DFT results

Formula	Symmetry	Method	Calculated minimum direct band gap [eV]
Ni2W3Cl14	P-1	r²SCAN+U+rVV10	1.59